[RPBE + harmonic transition-state theory on rescaled r2SCAN geometries and vibrations] Ti2AlN in P63/mmc, F migration by the interstitial mechanism, in the fastest direction, within the (001) plane, under 1 bar of F2, as if the solution stayed dilute and no compound formed (remark: not checked against measurements; one saddle of the network is mostly a move of host atoms, with an assumed prefactor; beyond the dilute limit, so only a formal value): log10 of the permeability in atoms/(m s) (100 °C) = 31.0, log10 of the permeability in atoms/(m s) (400 °C) = 25.3, log10 of the permeability in atoms/(m s) (800 °C) = 22.7
[HSE06 (partly with r2SCAN force constants) + T-matrix and Boltzmann transport] diamond cubic Si in Fd-3m, Pd_i, electrically neutral (remark: the same calculation in r2SCAN missed its lab check; rough, as an atom is too loosely held to be harmonic): threshold defect concentration (lowering the lattice thermal conductivity at 300 K by 10%) = 2.3e+18 cm⁻³, threshold defect concentration (lowering the lattice thermal conductivity at 300 K by 50%) = 5.1e+19 cm⁻³